DFT results

IrCuB [Fdd2], slab: large / r²SCAN / adsorption energy of NH3 by r2SCAN -1.32 eV
FeAlCrO4(121) surface [Imma] / r²SCAN (remark: may be polar) / surface energy 1.5 J/m2
NiO(OH)2 [P212121] / r2SCAN+U, with faces that a learned potential relaxed and DFT didn't / formation energy of a 5 nm particle, from slabs that a learned potential relaxed and DFT didn't -0.803 eV per atom
KAgIn2S4 [I-42m], face: (0 0 1) / PBEsol, with faces that a learned potential relaxed and DFT didn't / formation energy of a 5 nm particle, from slabs that a learned potential relaxed and DFT didn't -0.531 eV per atom
ThSnN [P4/nmm] / r²SCAN / bulk modulus 77 GPa
ScNi4Cu [F-43m] / r²SCAN / formation energy -0.3 eV/atom
AgIrO3(110) surface [F-43m], slab: large / r²SCAN / adsorption energy of H2O by r2SCAN -0.99 eV / adsorption energy of NH3 by r2SCAN -1.63 eV / adsorption energy of H2O less that of NH3 by r2SCAN 0.64 eV
Hf2Zr2Hg2C3(0001) surface [P-3m1], slab: large / the study of adsorption in BEEF-vdW (on RPBE's structures) / spread of the adsorption energy of O over BEEF-vdW's ensemble 0.21 eV
BeGaAsTe [Pmm2] / r2SCAN+rVV10 / volume 22 Å³/atom
ZnNiP2S6(001) surface [P21] / r2SCAN+rVV10 / surface energy 0.5 J/m2
α-argentic fluoride(100) surface / r2SCAN+rVV10 / surface energy 0.4 J/m2
Mg8(TeO4)(SO4)7 [Cmm2] / GGA-PBEsol / formation energy -2.0 eV/atom
Hf5Ru8In5 [I4/m], (132) surface / r²SCAN / surface energy 1.8 J/m2
ScSiSe [P4/nmm] / r2SCAN+rVV10 / magnetic moment 0.0 μB/atom
ZnCo2N2 [C2/m] / r²SCAN / magnetic moment 0.0 μB/atom
ThV26 [Im-3m] / r²SCAN (remark: the magnetic order is undecided) / magnetic moment 0.0 μB/atom
Ca2Mg2ThGe3O12 [I-42d] / r²SCAN / magnetic moment 0.0 μB/atom
Sr5Cr2N6 [C2/c] / r²SCAN / magnetic moment 0.0 μB/atom
Bi2Mg8Te5 [I-4m2] / HSE / calculated band gap 1.5 eV
Ba2CaB2N4 [Cmmm] / HSE / calculated band gap 2.8 eV
NaTi2Ta2N5 [C2/m], (001) surface / GGA-PBEsol / work function 1.7 eV
AgScZr2Te6 [P312] / r²SCAN / calculated least direct gap 0.73 eV
Sc7Pd39BeAlSn8 [Imm2] / r²SCAN / bulk modulus 145 GPa
SrCu2O4(100) surface [P4/mnc] / the study of adsorption in HSE06 (starting from r2SCAN's structures) / adsorption energy of OH by HSE06 2.36 eV